First-principles data

Mg3ZnTe4 [I-42m]; r²SCAN+rVV10; magnetic moment: 0.0 μB/atom
W3GaAl3Ge2 [C2, #5]; r2SCAN; magnetic moment: 0.0 μB/atom
Zr2Se3S3 [Pm, #6]; r²SCAN+D4; magnetic moment: 0.0 μB/atom
MgAg6Al [P4/mmm, #123]; r2SCAN; magnetic moment: 0.0 μB/atom
Eu11Zn6Sb12 [C2/m]; r²SCAN+rVV10 (remark: the magnetic order is undecided); magnetic moment: 2.7 μB/atom
Lu3B5O12 [Pmna]; HSE06; magnetic moment: 0.0 μB/atom
Pd2GaTe [Pmc21]; r2SCAN; magnetic moment: 0.0 μB/atom
Be8Cd7PbGe16P32 [I-4, #82]; HSEsol; magnetic moment: 0.0 μB/atom
BaCuSF [P4/nmm]; r2SCAN; magnetic moment: 0.0 μB/atom
AgZnGaTe3 [I-42d, #122]; r²SCAN+rVV10; magnetic moment: 0.0 μB/atom
CaNb4O6 [P4/mmm, #123]; HSE06; magnetic moment: 0.0 μB/atom
Gd4SiTe3 [I4/mmm, #139]; r2SCAN; magnetic moment: 0.0 μB/atom
Zr3TiAs4 [Pm-3m, #221]; r2SCAN; magnetic moment: 0.0 μB/atom
Ca7PdPt24O48 [Cmmm, #65]; PBEsol; magnetic moment: 0.0 μB/atom
CaCuN [P4_2/mmc, #131]; r2SCAN; magnetic moment: 0.0 μB/atom
MgZnGa [C2/m, #12]; r2SCAN; magnetic moment: 0.0 μB/atom